BaCa$_2$O$_{12}$SrTi$_2$Zr$_2$ (R3m, no. 160) was studied in SevenNet-l3i5 (machine-learned potential) (remark: doubtful: the cell and its end members may not have kept one structure), where its energy of mixing from BaSr3Zr2Ti2O12 and BaCa3Zr2Ti2O12 in the R3m structure equals 1.655 meV/atom.